Relaxed structures from a DFT study of C substituting for N at the Σ5 (210)[001] symmetric tilt grain boundary in rock-salt TiN

They can include metastable forms and reference structures, such as a clean host or a free molecule. Learned potentials proposed many of the starting structures, and made any amorphous part.

A periodic cell (CN63Ti64), relaxed in r2SCAN:
128
Lattice="0 8.4644 8.4644 8.4644 0 8.4644 8.4644 8.4644 0" pbc="T T T"
Ti 2.116 2.116 0.019
Ti 6.348 6.348 0.004
Ti 2.115 0.018 2.117
Ti 0.019 2.116 2.117
C 2.116 2.117 2.117
Ti 4.212 2.116 2.117
Ti 2.116 4.214 2.118
N 4.237 4.237 2.117
N 6.348 6.348 2.117
N 8.459 8.459 2.117
Ti 2.115 2.116 4.215
N 4.237 2.116 4.238
N 2.116 4.237 4.238
Ti 4.236 4.237 4.238
N 6.348 4.232 4.233
Ti 8.46 4.236 4.237
N 4.231 6.349 4.233
Ti 6.348 6.349 4.231
N 8.464 6.348 4.233
Ti 4.236 8.461 4.237
N 6.348 8.465 4.233
Ti 8.459 8.46 4.238
N 10.58 8.459 4.238
N 8.459 10.58 4.238
Ti 6.348 0.003 6.349
N 6.348 2.116 6.349
N 4.231 4.232 6.35
Ti 6.348 4.23 6.35
N 8.464 4.232 6.35
Ti 0.002 6.348 6.349
N 2.115 6.348 6.35
Ti 4.229 6.348 6.35
N 6.348 6.348 6.35
Ti 8.466 6.348 6.349
N 10.58 6.348 6.35
Ti 12.694 6.349 6.349
N 4.231 8.465 6.349
Ti 6.348 8.467 6.349
N 8.464 8.465 6.35
N 12.696 8.465 6.349
N 6.348 10.581 6.35
Ti 6.348 12.694 6.35
N 8.464 12.696 6.35
Ti 10.58 8.467 6.353
Ti 8.466 10.581 6.353
N 10.58 10.581 6.356
Ti 12.694 10.58 6.353
Ti 10.58 12.694 6.352
N 8.459 2.116 8.461
Ti 4.236 4.236 8.462
N 6.348 4.232 8.466
Ti 8.459 4.237 8.461
N 10.58 4.237 8.461
N 4.231 6.348 8.466
Ti 6.348 6.348 8.468
N 8.464 6.349 8.466
N 12.696 6.348 8.466
Ti 10.58 6.352 8.468
N 2.115 8.46 8.461
Ti 4.236 8.46 8.461
N 6.348 8.465 8.466
Ti 8.46 8.461 8.462
N 10.58 8.465 8.466
Ti 12.7 8.461 8.462
N 14.812 8.465 8.466
N 4.237 10.581 8.461
Ti 6.351 10.581 8.467
N 8.465 10.581 8.466
Ti 10.58 10.58 8.475
N 12.695 10.58 8.466
Ti 14.808 10.58 8.467
N 6.348 12.696 8.466
Ti 8.46 12.7 8.462
N 10.58 12.696 8.467
N 8.464 14.813 8.466
Ti 10.58 14.809 8.468
N 8.459 4.237 10.582
N 6.348 6.348 10.582
Ti 8.467 6.352 10.582
N 10.58 6.355 10.582
Ti 12.693 6.352 10.582
N 4.237 8.459 10.582
Ti 6.351 8.466 10.582
N 8.465 8.466 10.582
Ti 10.58 8.474 10.582
N 12.695 8.465 10.582
Ti 14.809 8.467 10.582
N 6.354 10.58 10.582
Ti 8.474 10.581 10.582
N 10.58 10.581 10.582
Ti 12.686 10.58 10.582
N 14.806 10.581 10.582
Ti 6.351 12.694 10.581
N 8.465 12.696 10.582
Ti 10.58 12.687 10.582
N 12.695 12.695 10.582
Ti 14.809 12.694 10.582
Ti 8.467 14.809 10.581
N 10.58 14.807 10.582
Ti 12.693 14.809 10.581
Ti 6.348 6.348 12.695
N 8.464 6.349 12.698
Ti 10.58 6.352 12.696
N 6.348 8.465 12.697
Ti 8.46 8.461 12.702
N 10.58 8.465 12.697
Ti 6.351 10.581 12.696
N 8.465 10.581 12.697
Ti 10.58 10.581 12.689
N 12.695 10.581 12.697
Ti 14.809 10.581 12.696
N 10.58 12.696 12.697
Ti 12.7 12.701 12.702
N 14.812 12.696 12.697
Ti 16.924 12.701 12.702
Ti 10.58 14.809 12.696
N 12.696 14.813 12.697
Ti 12.701 16.924 12.702
N 8.464 8.465 14.814
Ti 10.58 8.467 14.811
Ti 8.466 10.58 14.811
N 10.58 10.58 14.807
Ti 12.694 10.58 14.811
Ti 10.58 12.694 14.811
N 12.696 12.696 14.814
N 14.812 14.813 14.814
Ti 12.701 12.701 16.926
Ti 16.923 16.924 16.926

A periodic cell (CN103Ti104), relaxed in r2SCAN with the first 24 atoms held:
208
Lattice="8.4644 0 0 0 9.4634 0 0 0 26.5286" pbc="T T T"
Ti 2.116 4.108 1.014
Ti 6.348 4.108 1.014
N 0 4.194 0.982
N 4.232 4.194 0.982
Ti 0 8.84 1.014
Ti 4.232 8.84 1.014
N 2.116 8.925 0.982
N 6.348 8.925 0.982
N 2.116 2.374 1.881
N 6.348 2.374 1.881
N 0 7.105 1.881
N 4.232 7.105 1.881
N 0 2.374 24.647
N 4.232 2.374 24.647
N 2.116 7.105 24.647
N 6.348 7.105 24.647
Ti 0 4.108 25.515
Ti 4.232 4.108 25.515
N 2.116 4.194 25.547
N 6.348 4.194 25.547
Ti 2.116 8.84 25.515
Ti 6.348 8.84 25.515
N 0 8.925 25.547
N 4.232 8.925 25.547
Ti 0 2.42 2.044
Ti 4.232 2.421 2.045
Ti 2.116 7.152 2.045
Ti 6.348 7.152 2.045
N 0 0.471 2.802
N 4.232 0.472 2.804
Ti 2.117 0.566 2.772
Ti 6.347 0.566 2.772
N 2.116 5.205 2.806
N 6.348 5.205 2.806
Ti 0 5.295 2.768
Ti 4.232 5.296 2.77
N 0 3.325 3.785
Ti 2.116 3.347 3.819
N 4.232 3.325 3.785
Ti 6.349 3.347 3.819
Ti 0 8.076 3.818
N 2.116 8.057 3.785
Ti 4.232 8.075 3.818
N 6.348 8.057 3.785
Ti 0 1.383 4.733
N 2.116 1.426 4.728
Ti 4.232 1.386 4.74
N 6.349 1.426 4.728
Ti 2.115 6.12 4.743
Ti 6.349 6.12 4.743
N 0 6.156 4.728
N 4.232 6.157 4.729
Ti 0 4.244 5.666
Ti 4.232 4.244 5.664
N 2.117 4.262 5.717
N 6.349 4.261 5.717
N 0.001 8.994 5.715
Ti 2.116 8.975 5.664
N 4.233 8.994 5.716
Ti 6.349 8.975 5.664
N 0 2.366 6.624
Ti 2.114 2.363 6.626
N 4.232 2.369 6.631
Ti 6.351 2.363 6.627
Ti 0 7.099 6.631
N 2.116 7.098 6.629
Ti 4.232 7.099 6.632
N 6.349 7.098 6.629
N 2.115 0.473 7.542
N 6.348 0.473 7.542
N 0 5.203 7.542
N 4.232 5.203 7.544
Ti 0 0.498 7.589
Ti 4.233 0.495 7.595
Ti 2.126 5.221 7.595
Ti 6.339 5.221 7.595
N 2.121 3.306 8.529
Ti 4.232 3.35 8.524
N 6.344 3.306 8.53
Ti 0 3.355 8.535
N 0 8.049 8.529
N 4.232 8.04 8.53
Ti 2.111 8.081 8.515
Ti 6.353 8.081 8.515
Ti 2.122 1.384 9.442
Ti 6.342 1.384 9.442
Ti 0 6.106 9.443
Ti 4.232 6.113 9.446
N 0 1.405 9.475
N 4.232 1.409 9.475
N 2.122 6.148 9.471
N 6.343 6.148 9.471
Ti 2.087 4.173 10.497
Ti 6.378 4.173 10.497
C 0 4.252 10.47
N 4.232 4.261 10.464
Ti 0 8.898 10.486
Ti 4.232 8.902 10.485
N 2.116 8.993 10.452
N 6.348 8.993 10.452
Ti 0 2.302 11.227
Ti 4.232 2.309 11.219
Ti 2.122 7.05 11.213
Ti 6.341 7.05 11.213
N 2.12 2.349 11.38
N 6.343 2.349 11.38
N 0 7.097 11.372
N 4.232 7.092 11.377
N -0.001 0.521 12.286
N 4.232 0.54 12.281
Ti 2.115 0.614 12.251
Ti 6.349 0.614 12.251
N 2.123 5.293 12.29
N 6.341 5.293 12.29
Ti 0 5.37 12.254
Ti 4.232 5.36 12.251
N 2.117 0.537 14.248
N 6.348 0.537 14.248
N 4.232 5.269 14.249
Ti 0 0.619 14.282
Ti 4.232 0.621 14.281
N 0 5.269 14.26
Ti 2.115 5.355 14.284
Ti 6.349 5.355 14.284
N 0 2.357 15.147
N 4.232 2.356 15.149
N 2.116 7.088 15.152
N 6.349 7.088 15.152
Ti 2.116 2.31 15.313
Ti 6.349 2.31 15.313
Ti 0 7.041 15.317
Ti 4.232 7.042 15.314
Ti 0.001 4.162 16.041
Ti 4.233 4.165 16.042
Ti 2.118 8.898 16.039
Ti 6.348 8.898 16.039
N 2.116 4.258 16.075
N 6.348 4.258 16.075
N 0 8.99 16.075
N 4.232 8.99 16.075
Ti 0 1.386 17.086
N 2.117 1.405 17.053
Ti 4.232 1.387 17.086
N 6.349 1.405 17.053
N 0.001 6.136 17.056
Ti 2.117 6.119 17.088
N 4.233 6.136 17.054
Ti 6.348 6.119 17.088
N 0.001 3.306 17.997
Ti 2.117 3.343 18.014
N 4.233 3.305 17.997
Ti 6.348 3.343 18.014
N 2.117 8.038 17.997
N 6.349 8.038 17.997
Ti 0.001 8.076 18.015
Ti 4.233 8.075 18.014
Ti 2.116 0.485 18.93
Ti 6.349 0.485 18.93
Ti 0 5.217 18.932
Ti 4.233 5.217 18.931
N 0 0.471 18.985
N 4.232 0.471 18.985
N 2.116 5.202 18.986
N 6.348 5.202 18.986
Ti 0 2.366 19.898
N 2.116 2.365 19.899
Ti 4.232 2.366 19.898
N 6.349 2.365 19.899
N 0 7.097 19.899
Ti 2.116 7.097 19.899
N 4.232 7.097 19.899
Ti 6.349 7.097 19.899
N 0.001 4.26 20.812
N 4.233 4.26 20.812
N 2.117 8.992 20.812
N 6.349 8.992 20.812
Ti 2.116 4.245 20.868
Ti 6.348 4.245 20.868
Ti 0 8.978 20.867
Ti 4.232 8.978 20.868
N 0 1.425 21.8
Ti 2.116 1.387 21.785
N 4.232 1.425 21.8
Ti 6.348 1.387 21.785
Ti 0 6.12 21.783
Ti 4.232 6.12 21.783
N 2.116 6.157 21.801
N 6.348 6.157 21.801
Ti 0 3.343 22.71
N 2.116 3.325 22.744
Ti 4.232 3.343 22.71
N 6.348 3.325 22.744
N 0 8.057 22.744
Ti 2.116 8.075 22.71
N 4.232 8.057 22.744
Ti 6.348 8.075 22.71
N 2.116 0.472 23.723
N 6.348 0.472 23.723
N 0 5.204 23.723
N 4.232 5.204 23.723
Ti -0.001 0.564 23.759
Ti 4.232 0.564 23.759
Ti 2.116 5.296 23.759
Ti 6.348 5.296 23.759
Ti 2.116 2.42 24.484
Ti 6.348 2.42 24.484
Ti 0 7.152 24.484
Ti 4.232 7.152 24.484

A periodic cell (CN103Ti104), relaxed in r2SCAN with the first 24 atoms held:
208
Lattice="8.4644 0 0 0 9.4634 0 0 0 26.5286" pbc="T T T"
Ti 2.116 4.108 1.014
Ti 6.348 4.108 1.014
N 0 4.194 0.982
N 4.232 4.194 0.982
Ti 0 8.84 1.014
Ti 4.232 8.84 1.014
N 2.116 8.925 0.982
N 6.348 8.925 0.982
N 2.116 2.374 1.881
N 6.348 2.374 1.881
N 0 7.105 1.881
N 4.232 7.105 1.881
N 0 2.374 24.647
N 4.232 2.374 24.647
N 2.116 7.105 24.647
N 6.348 7.105 24.647
Ti 0 4.108 25.515
Ti 4.232 4.108 25.515
N 2.116 4.194 25.547
N 6.348 4.194 25.547
Ti 2.116 8.84 25.515
Ti 6.348 8.84 25.515
N 0 8.925 25.547
N 4.232 8.925 25.547
Ti 0 2.42 2.045
Ti 4.232 2.42 2.045
Ti 2.116 7.153 2.045
Ti 6.348 7.152 2.045
N 0 0.473 2.807
N 4.232 0.473 2.807
Ti 2.116 0.565 2.771
Ti 6.348 0.565 2.771
N 2.116 5.205 2.806
N 6.348 5.204 2.806
Ti -0.001 5.296 2.771
Ti 4.232 5.296 2.771
N 0 3.326 3.786
Ti 2.116 3.344 3.82
N 4.232 3.326 3.786
Ti 6.348 3.344 3.82
Ti 0 8.076 3.819
N 2.116 8.058 3.785
Ti 4.232 8.076 3.819
N 6.348 8.057 3.786
N 2.116 1.426 4.73
Ti 4.233 1.389 4.744
N 6.348 1.426 4.73
Ti 8.463 1.389 4.744
Ti 2.116 6.12 4.744
Ti 6.348 6.119 4.744
N 0 6.157 4.728
N 4.232 6.157 4.728
Ti 0 4.246 5.665
Ti 4.232 4.246 5.665
N 2.116 4.261 5.717
N 6.349 4.261 5.718
N 0.001 8.994 5.717
Ti 2.116 8.977 5.663
N 4.232 8.994 5.717
Ti 6.348 8.979 5.663
N 0 2.368 6.634
Ti 2.116 2.364 6.633
N 4.232 2.368 6.634
Ti 6.348 2.366 6.633
N 2.116 7.098 6.628
Ti 4.233 7.097 6.63
N 6.348 7.098 6.63
Ti 8.463 7.097 6.63
N 2.115 0.476 7.547
N 6.348 0.473 7.546
N -0.001 5.202 7.544
N 4.232 5.202 7.544
Ti 0.001 0.488 7.6
Ti 4.231 0.488 7.6
Ti 2.116 5.219 7.597
Ti 6.348 5.218 7.599
Ti 0 3.347 8.524
N 2.116 3.315 8.537
Ti 4.231 3.346 8.524
N 6.348 3.308 8.538
N 4.233 8.04 8.529
N 8.463 8.04 8.529
Ti 2.116 8.084 8.512
Ti 6.348 8.079 8.514
Ti 6.348 1.388 9.446
Ti 0 6.121 9.439
Ti 4.231 6.121 9.439
N -0.001 1.409 9.48
Ti 2.116 1.395 9.452
N 4.233 1.409 9.48
N 6.348 6.139 9.474
N 2.116 6.15 9.467
N 2.116 8.989 10.441
Ti 2.116 4.167 10.506
Ti 6.348 4.164 10.5
N 4.234 4.26 10.461
N 8.461 4.26 10.461
Ti 4.235 8.902 10.487
Ti 8.461 8.902 10.488
N 6.348 8.991 10.453
Ti 0.007 2.306 11.232
Ti 4.224 2.306 11.232
Ti 2.115 7.048 11.21
Ti 6.347 7.044 11.212
N 6.348 2.353 11.392
N 4.233 7.091 11.373
N 8.461 7.091 11.373
C 2.115 2.365 11.451
Ti 4.232 5.361 12.246
Ti 8.463 5.361 12.246
N 4.238 0.515 12.285
N 8.457 0.515 12.285
Ti 2.116 0.573 12.26
Ti 6.348 0.616 12.252
N 2.115 5.318 12.282
N 6.347 5.275 12.28
N 6.348 0.534 14.25
N 0 5.266 14.245
N 4.23 5.266 14.245
N 2.115 0.528 14.265
Ti 4.235 0.613 14.283
Ti 8.46 0.613 14.283
Ti 2.115 5.354 14.278
Ti 6.348 5.352 14.278
N 0 2.352 15.145
N 4.231 2.351 15.145
N 2.116 7.083 15.149
N 6.348 7.086 15.148
Ti 2.116 2.303 15.302
Ti 6.348 2.307 15.311
Ti 4.233 7.038 15.312
Ti 8.463 7.038 15.312
Ti 0.001 4.163 16.033
Ti 4.232 4.163 16.033
Ti 2.116 8.891 16.038
Ti 6.348 8.894 16.038
N 2.116 4.255 16.07
N 6.348 4.255 16.071
N -0.001 8.986 16.075
N 4.232 8.986 16.075
N 2.116 1.403 17.049
Ti 0 1.386 17.086
Ti 4.232 1.385 17.086
N 6.348 1.403 17.051
N 0 6.133 17.052
Ti 2.116 6.114 17.087
N 4.232 6.133 17.052
Ti 6.348 6.115 17.085
N 0 3.304 17.993
Ti 2.116 3.342 18.008
N 4.232 3.304 17.993
Ti 6.348 3.341 18.011
N 2.116 8.035 17.996
N 6.348 8.034 17.996
Ti 0 8.073 18.011
Ti 4.232 8.073 18.011
Ti 2.116 0.482 18.929
Ti 6.348 0.484 18.929
Ti 0 5.214 18.928
Ti 4.232 5.214 18.928
N -0.001 0.468 18.984
N 4.232 0.468 18.984
N 2.116 5.199 18.984
N 6.348 5.2 18.983
Ti 0 2.363 19.897
N 2.116 2.364 19.896
Ti 4.232 2.363 19.897
N 6.348 2.364 19.897
N 0 7.095 19.897
Ti 2.116 7.095 19.897
N 4.232 7.095 19.897
Ti 6.348 7.095 19.898
N 0 4.259 20.81
N 4.232 4.259 20.81
N 2.116 8.991 20.811
N 6.349 8.991 20.811
Ti 2.116 4.244 20.865
Ti 6.348 4.244 20.866
Ti 0 8.976 20.866
Ti 4.232 8.976 20.866
N 0 1.424 21.8
Ti 2.116 1.386 21.783
N 4.232 1.424 21.799
Ti 6.348 1.386 21.782
Ti 0 6.118 21.783
Ti 4.232 6.118 21.783
N 2.116 6.155 21.8
N 6.348 6.155 21.8
Ti 0 3.343 22.709
N 2.116 3.325 22.743
Ti 4.232 3.343 22.709
N 6.348 3.325 22.743
N 0 8.056 22.743
Ti 2.116 8.075 22.709
N 4.232 8.056 22.743
Ti 6.348 8.075 22.709
N 2.116 0.472 23.722
N 6.348 0.472 23.722
N 0 5.204 23.722
N 4.232 5.204 23.722
Ti -0.001 0.564 23.758
Ti 4.232 0.564 23.758
Ti 2.116 5.295 23.758
Ti 6.348 5.295 23.758
Ti 2.116 2.42 24.483
Ti 6.348 2.42 24.483
Ti 0 7.152 24.483
Ti 4.232 7.152 24.483

A periodic cell (CN103Ti104), relaxed in r2SCAN with the first 24 atoms held:
208
Lattice="8.4644 0 0 0 9.4634 0 0 0 26.5286" pbc="T T T"
Ti 2.116 4.108 1.014
Ti 6.348 4.108 1.014
N 0 4.194 0.982
N 4.232 4.194 0.982
Ti 0 8.84 1.014
Ti 4.232 8.84 1.014
N 2.116 8.925 0.982
N 6.348 8.925 0.982
N 2.116 2.374 1.881
N 6.348 2.374 1.881
N 0 7.105 1.881
N 4.232 7.105 1.881
N 0 2.374 24.647
N 4.232 2.374 24.647
N 2.116 7.105 24.647
N 6.348 7.105 24.647
Ti 0 4.108 25.515
Ti 4.232 4.108 25.515
N 2.116 4.194 25.547
N 6.348 4.194 25.547
Ti 2.116 8.84 25.515
Ti 6.348 8.84 25.515
N 0 8.925 25.547
N 4.232 8.925 25.547
Ti 0 2.42 2.043
Ti 4.232 2.42 2.044
Ti 2.116 7.151 2.043
Ti 6.348 7.151 2.043
N 0 0.472 2.805
N 4.232 0.472 2.806
Ti 2.116 0.564 2.768
Ti 6.348 0.564 2.769
N 2.116 5.203 2.806
N 6.348 5.203 2.806
Ti 0 5.296 2.77
Ti 4.232 5.296 2.77
N 0 3.323 3.784
Ti 2.117 3.341 3.818
N 4.232 3.324 3.785
Ti 6.348 3.341 3.818
Ti 0 8.075 3.818
N 2.116 8.056 3.784
Ti 4.232 8.074 3.817
N 6.348 8.055 3.784
Ti 0 1.386 4.742
N 2.116 1.423 4.727
Ti 4.233 1.385 4.744
N 6.348 1.423 4.727
Ti 2.117 6.117 4.744
Ti 6.348 6.117 4.744
N 0 6.153 4.723
N 4.232 6.154 4.726
Ti 0 4.244 5.662
Ti 4.232 4.242 5.661
N 2.117 4.258 5.716
N 6.349 4.258 5.716
N 0.001 8.989 5.714
Ti 2.117 8.976 5.663
N 4.233 8.99 5.716
Ti 6.348 8.976 5.663
N 0 2.362 6.629
Ti 2.115 2.363 6.63
N 4.233 2.362 6.63
Ti 6.35 2.363 6.63
Ti 0 7.088 6.619
N 2.116 7.095 6.628
Ti 4.233 7.094 6.626
N 6.349 7.095 6.629
N 2.116 0.467 7.542
N 6.348 0.467 7.542
N 0 5.199 7.537
N 4.232 5.2 7.543
Ti 0.001 0.478 7.594
Ti 4.233 0.482 7.6
Ti 2.119 5.215 7.597
Ti 6.346 5.215 7.597
Ti 0.001 3.344 8.513
N 2.117 3.303 8.532
Ti 4.232 3.34 8.516
N 6.348 3.303 8.532
N 0.001 8.036 8.525
N 4.233 8.035 8.533
Ti 2.113 8.072 8.514
Ti 6.352 8.072 8.514
Ti 2.119 1.381 9.439
Ti 6.346 1.381 9.439
Ti 0 6.11 9.433
Ti 4.232 6.117 9.442
N 0.001 1.403 9.467
N 4.233 1.402 9.477
N 2.117 6.134 9.474
N 6.348 6.134 9.474
Ti 2.116 4.166 10.49
Ti 6.349 4.166 10.49
N 0 4.258 10.451
N 4.232 4.253 10.457
Ti 0.001 8.898 10.509
Ti 4.233 8.896 10.501
N 2.121 8.983 10.451
N 6.343 8.983 10.451
Ti 0 2.304 11.214
Ti 4.232 2.306 11.217
Ti 2.117 7.038 11.214
Ti 6.348 7.038 11.214
N 2.119 2.353 11.371
N 6.346 2.352 11.371
N 0 7.065 11.357
N 4.232 7.085 11.38
Ti 0 5.345 12.245
C 0 0.521 12.294
N 4.232 0.536 12.287
Ti 2.1 0.619 12.256
Ti 6.364 0.619 12.256
N 2.115 5.267 12.283
N 6.349 5.267 12.283
Ti 4.232 5.352 12.251
N 0 5.284 14.248
N 4.232 5.279 14.249
Ti 0 0.633 14.304
N 2.124 0.555 14.266
Ti 4.232 0.632 14.281
N 6.339 0.555 14.266
Ti 2.115 5.363 14.281
Ti 6.349 5.363 14.281
N 0 2.376 15.164
N 4.232 2.367 15.153
N 2.116 7.098 15.15
N 6.349 7.098 15.15
Ti 2.117 2.32 15.32
Ti 6.348 2.32 15.32
Ti 0 7.051 15.316
Ti 4.232 7.051 15.314
Ti 0.001 4.179 16.041
Ti 4.233 4.178 16.041
Ti 2.116 8.907 16.04
Ti 6.35 8.907 16.04
N 2.116 4.269 16.076
N 6.348 4.269 16.076
N 0 8.991 16.089
N 4.232 8.999 16.077
Ti 0 1.397 17.097
N 2.117 1.414 17.059
Ti 4.232 1.395 17.091
N 6.349 1.414 17.059
N 0 6.147 17.057
Ti 2.117 6.126 17.088
N 4.233 6.145 17.055
Ti 6.347 6.126 17.088
N 0 3.315 18
N 4.232 3.314 17.999
Ti 2.116 3.352 18.016
Ti 6.349 3.352 18.016
N 2.117 8.045 18
N 6.348 8.045 18
Ti 0 8.081 18.019
Ti 4.232 8.08 18.017
Ti 2.117 0.492 18.934
Ti 6.347 0.492 18.934
Ti 0 5.223 18.934
Ti 4.232 5.224 18.932
N 0 0.476 18.99
N 4.232 0.476 18.988
N 2.116 5.209 18.988
N 6.348 5.209 18.988
Ti 0 2.37 19.901
N 2.116 2.371 19.901
Ti 4.232 2.371 19.901
N 6.348 2.371 19.901
N 0 7.101 19.902
Ti 2.117 7.102 19.902
N 4.232 7.102 19.901
Ti 6.348 7.102 19.902
N 0.001 4.265 20.814
N 4.233 4.265 20.813
N 2.117 8.996 20.815
N 6.349 8.996 20.815
Ti 2.116 4.25 20.869
Ti 6.348 4.25 20.869
Ti 0 8.981 20.869
Ti 4.232 8.981 20.869
N 0 1.428 21.803
Ti 2.116 1.391 21.786
N 4.232 1.428 21.802
Ti 6.348 1.391 21.786
Ti 0 6.123 21.785
Ti 4.232 6.123 21.785
N 2.116 6.16 21.803
N 6.348 6.16 21.803
Ti 0 3.347 22.711
N 2.116 3.328 22.745
Ti 4.232 3.347 22.711
N 6.348 3.328 22.745
N 0 8.059 22.745
Ti 2.116 8.078 22.712
N 4.232 8.059 22.745
Ti 6.348 8.078 22.712
N 2.116 0.474 23.724
N 6.348 0.474 23.724
N 0 5.206 23.724
N 4.232 5.206 23.723
Ti -0.001 0.565 23.76
Ti 4.232 0.565 23.76
Ti 2.116 5.296 23.76
Ti 6.348 5.296 23.76
Ti 2.116 2.421 24.484
Ti 6.348 2.421 24.484
Ti 0 7.153 24.485
Ti 4.232 7.153 24.485

A slab (CN103Ti104), relaxed in r2SCAN with the first 24 atoms held:
208
Lattice="8.4644 0 0 0 9.4634 0 0 0 37.59" pbc="T T F"
N 0.002 2.404 16.917
N 4.234 2.404 16.917
N 2.118 7.136 16.917
N 6.35 7.136 16.917
Ti 0.002 4.137 17.78
Ti 4.234 4.137 17.78
N 2.118 4.226 17.819
N 6.35 4.226 17.819
Ti 2.118 8.869 17.78
Ti 6.35 8.869 17.78
N 0.002 8.958 17.819
N 4.234 8.958 17.819
Ti 2.118 4.101 19.817
Ti 6.35 4.101 19.817
N 0.002 4.18 19.779
N 4.234 4.18 19.779
Ti 0.002 8.833 19.817
Ti 4.234 8.833 19.817
N 2.118 8.911 19.779
N 6.35 8.911 19.779
N 2.118 2.36 20.672
N 6.35 2.36 20.672
N 0.002 7.091 20.672
N 4.234 7.091 20.672
N 2.126 0.584 6.494
N 6.358 0.584 6.494
N 0.01 5.316 6.494
N 4.242 5.316 6.494
Ti 0.009 0.618 6.674
Ti 4.242 0.618 6.674
Ti 2.126 5.35 6.674
Ti 6.358 5.35 6.674
N 0.009 2.353 7.43
N 4.241 2.353 7.43
N 2.125 7.085 7.43
N 6.357 7.085 7.43
Ti 2.125 2.285 7.564
Ti 6.357 2.285 7.564
Ti 0.009 7.017 7.564
Ti 4.241 7.017 7.564
Ti 0.009 4.174 8.279
Ti 4.241 4.174 8.279
N 2.125 4.289 8.341
N 6.357 4.289 8.341
Ti 2.125 8.905 8.279
Ti 6.357 8.905 8.279
N 0.009 9.021 8.341
N 4.241 9.021 8.341
N 2.125 1.426 9.331
N 6.357 1.426 9.331
N 0.009 6.158 9.331
N 4.241 6.158 9.331
Ti 0.008 1.433 9.385
Ti 4.241 1.433 9.385
Ti 2.124 6.165 9.385
Ti 6.357 6.165 9.385
Ti 2.124 3.395 10.248
Ti 6.356 3.395 10.248
Ti 0.008 8.126 10.248
Ti 4.24 8.126 10.248
N 0.008 3.34 10.267
N 4.24 3.34 10.267
N 2.124 8.072 10.267
N 6.356 8.072 10.267
Ti 2.123 0.504 11.206
Ti 6.355 0.504 11.206
Ti 0.007 5.236 11.206
Ti 4.239 5.236 11.206
N 0.007 0.5 11.26
N 4.239 0.5 11.26
N 2.123 5.231 11.26
N 6.355 5.231 11.26
Ti 0.007 2.392 12.173
N 2.123 2.396 12.162
Ti 4.239 2.392 12.173
N 6.355 2.396 12.162
N 0.006 7.128 12.162
Ti 2.123 7.124 12.173
N 4.239 7.128 12.162
Ti 6.355 7.124 12.173
N 0.006 4.29 13.082
Ti 2.122 4.28 13.138
N 4.238 4.29 13.082
Ti 6.354 4.28 13.138
Ti 0.006 9.012 13.138
N 2.122 9.022 13.082
Ti 4.238 9.012 13.138
N 6.354 9.022 13.082
Ti 2.121 1.412 14.069
Ti 6.353 1.412 14.069
N 0.005 1.458 14.07
N 4.237 1.458 14.07
Ti 0.005 6.144 14.069
Ti 4.237 6.144 14.069
N 2.121 6.189 14.07
N 6.353 6.189 14.07
Ti 0.004 3.374 14.971
N 2.12 3.354 15.014
Ti 4.236 3.374 14.971
N 6.352 3.354 15.014
N 0.004 8.086 15.014
Ti 2.12 8.105 14.971
N 4.236 8.086 15.014
Ti 6.352 8.105 14.971
N 2.119 0.5 15.995
N 6.351 0.5 15.995
Ti 0.003 0.594 16.031
Ti 4.236 0.594 16.031
N 0.003 5.232 15.995
N 4.235 5.232 15.995
Ti 2.119 5.326 16.032
Ti 6.352 5.326 16.032
Ti 2.118 2.451 16.755
Ti 6.351 2.451 16.755
Ti 0.002 7.183 16.755
Ti 4.234 7.183 16.755
Ti 0.001 2.411 20.836
Ti 4.234 2.411 20.837
Ti 2.118 7.142 20.837
Ti 6.349 7.142 20.837
N 0.001 0.456 21.595
N 4.234 0.457 21.597
Ti 2.119 0.555 21.563
Ti 6.349 0.555 21.563
N 2.117 5.189 21.598
N 6.35 5.188 21.598
Ti 0.002 5.286 21.563
Ti 4.234 5.286 21.563
N 0.002 3.311 22.58
Ti 2.117 3.33 22.622
N 4.234 3.311 22.579
Ti 6.35 3.33 22.622
N 2.118 8.043 22.579
N 6.35 8.043 22.579
Ti 0.001 8.061 22.622
Ti 4.234 8.061 22.622
Ti 0.002 1.364 23.514
N 2.118 1.413 23.524
Ti 4.233 1.367 23.518
N 6.349 1.413 23.524
N 0.001 6.144 23.525
Ti 2.117 6.1 23.52
N 4.234 6.145 23.525
Ti 6.35 6.1 23.52
Ti 0.002 4.235 24.461
N 2.118 4.247 24.512
Ti 4.234 4.235 24.456
N 6.35 4.247 24.512
N 0.002 8.979 24.511
Ti 2.117 8.965 24.457
N 4.234 8.979 24.511
Ti 6.351 8.965 24.458
Ti 2.116 2.347 25.423
Ti 6.352 2.347 25.423
N 0.001 2.35 25.418
N 4.234 2.354 25.429
Ti 0.001 7.08 25.424
N 2.117 7.085 25.429
Ti 4.234 7.08 25.425
N 6.35 7.085 25.429
N 2.117 0.457 26.333
N 6.351 0.457 26.333
N 0.002 5.188 26.335
N 4.234 5.188 26.333
Ti 0.001 0.474 26.38
Ti 4.233 0.468 26.384
Ti 2.125 5.198 26.386
Ti 6.342 5.198 26.386
N 2.12 3.296 27.325
N 6.347 3.296 27.325
Ti 4.234 3.356 27.345
N 0.002 8.031 27.325
N 4.234 8.03 27.324
Ti 2.111 8.089 27.344
Ti 6.357 8.089 27.344
Ti 0.002 3.354 27.35
Ti 2.124 1.385 28.209
Ti 6.343 1.385 28.209
Ti 0.002 6.093 28.225
Ti 4.234 6.116 28.211
N 0.002 1.38 28.261
N 4.234 1.385 28.262
N 2.123 6.125 28.259
N 6.344 6.125 28.259
Ti 2.095 4.138 29.313
Ti 6.373 4.138 29.313
C 0.002 4.239 29.281
N 4.234 4.248 29.262
Ti 0.002 8.861 29.313
Ti 4.234 8.864 29.31
N 2.116 8.978 29.252
N 6.351 8.978 29.252
Ti 0.001 2.246 30.029
Ti 4.234 2.239 30.031
Ti 2.124 6.98 30.028
Ti 6.344 6.98 30.027
N 2.122 2.303 30.162
N 6.346 2.303 30.163
N 0.002 7.044 30.162
N 4.234 7.045 30.159
Ti 2.109 0.57 30.921
Ti 6.358 0.57 30.921
Ti 4.234 5.316 30.922
Ti 0.002 5.329 30.966
N 0.003 0.529 31.105
N 4.235 0.543 31.094
N 2.132 5.29 31.11
N 6.336 5.29 31.11
